compound & functional & remark & n (λ = 633 nm) \\
\hline
ZnSnGaO$_x$ glass (Zn:Sn:Ga = 66:23:11) & r2SCAN with HSE06's shift & a learned potential made the glass & 2.050 \\
amorphous In54Sn46 oxide & r2SCAN with HSE06's shift & a learned potential made the glass & 2.112 \\
GaSnZnO$_x$ glass (Ga:Sn:Zn = 45:35:20) & r2SCAN with HSE06's shift & a learned potential made the glass & 2.021 \\
Si–C–O–H glass (57 at.% Si, 25 at.% C, 9 at.% O and 9 at.% H, mass density 2.462 g cm⁻³) & r2SCAN with HSE06's shift & a learned potential made the glass; this method failed a lab check: refractive index & 3.043 \\
zinc tin oxide glass (Zn$_{0.65}$Sn$_{0.35}$O$_{1.35}$) & r2SCAN with HSE06's shift & a learned potential made the glass & 2.069 \\
Sn₁₈.₄Ga₉.₈Si₄.₃Zn₃.₆O₆₃.₈ glass & r2SCAN with HSE06's shift & a learned potential made the glass & 1.950 \\
SiLaAlO$_x$ glass (Si:La:Al = 52:35:13) & r2SCAN with HSE06's shift & a learned potential made the glass & 1.738 \\
SnZnGaO$_x$ glass (Sn:Zn:Ga = 43:29:28) & r2SCAN with HSE06's shift & a learned potential made the glass & 2.020 \\
SnAlZnSiO$_x$ glass (Sn:Al:Zn:Si = 36:34:25:5) & r2SCAN with HSE06's shift & a learned potential made the glass & 1.887 \\
InGeZnO$_x$ glass (In:Ge:Zn = 59:28:13) & r2SCAN with HSE06's shift & a learned potential made the glass & 2.024 \\
indium zinc tin oxide glass (In$_{0.6}$Zn$_{0.32}$Sn$_{0.08}$O$_{1.38}$) & r2SCAN with HSE06's shift & a learned potential made the glass & 2.151 \\
amorphous Sn38Zn36Ga26 oxide & r2SCAN with HSE06's shift & a learned potential made the glass & 2.021 \\
SiCN glass (atomic ratio Si:C:N = 37:40:23, mass density 2.770 g cm⁻³) & r2SCAN with HSE06's shift & a learned potential made the glass; this method failed a lab check: refractive index & 2.604 \\
InSiO$_x$ glass (In:Si = 75:25) & r2SCAN with HSE06's shift & a learned potential made the glass & 1.930 \\
SnGaGeO$_x$ glass (Sn:Ga:Ge = 61:32:7) & r2SCAN with HSE06's shift & a learned potential made the glass & 2.017 \\
Si-B-La-O-N glass (cation ratio Si:B:La = 59:23:18, N/(N+O) = 0.49) & r2SCAN with HSE06's shift & a learned potential made the glass & 1.860 \\
amorphous Sn43Ga36In21 oxide & r2SCAN with HSE06's shift & a learned potential made the glass & 2.035 \\
indium tin oxide glass (In$_{0.58}$Sn$_{0.42}$O$_{1.71}$) & r2SCAN with HSE06's shift & a learned potential made the glass & 2.119 \\
GaSnZnO$_x$ glass (Ga:Sn:Zn = 46:44:10) & r2SCAN with HSE06's shift & a learned potential made the glass & 2.000 \\
Zn₂₃.₆In₁₅.₃Zr₄.₈O₅₆.₂ glass & r2SCAN with HSE06's shift & a learned potential made the glass & 2.098 \\
Sn-Zn-O glass (cation ratio Sn:Zn = 79:21) & r2SCAN with HSE06's shift & a learned potential made the glass & 2.056 \\
indium gallium tin oxide glass (In$_{0.44}$Ga$_{0.37}$Sn$_{0.19}$O$_{1.595}$) & r2SCAN with HSE06's shift & a learned potential made the glass & 2.040 \\
amorphous Si84C16 at 2.512 g/cm³ & r2SCAN with HSE06's shift & a learned potential made the glass; this method failed a lab check: refractive index & 4.104 \\
amorphous Zn46Sn23Si17Ga14 oxide & r2SCAN with HSE06's shift & a learned potential made the glass & 1.887 \\
indium gallium tin oxide glass (In$_{0.5}$Ga$_{0.38}$Sn$_{0.12}$O$_{1.56}$) & r2SCAN with HSE06's shift & a learned potential made the glass & 2.046 \\
InMgO$_x$ glass (In:Mg = 86:14) & r2SCAN with HSE06's shift & a learned potential made the glass & 2.113 \\
amorphous In53Zn37W10 oxide & r2SCAN with HSE06's shift & a learned potential made the glass & 2.120 \\
indium zinc tin oxide glass (In$_{0.61}$Zn$_{0.29}$Sn$_{0.1}$O$_{1.405}$) & r2SCAN with HSE06's shift & a learned potential made the glass & 2.132 \\
AlSnZnInO$_x$ glass (Al:Sn:Zn:In = 30:30:25:15) & r2SCAN with HSE06's shift & a learned potential made the glass & 1.942 \\
amorphous In77Ga16Sn7 oxide & r2SCAN with HSE06's shift & a learned potential made the glass & 2.101 \\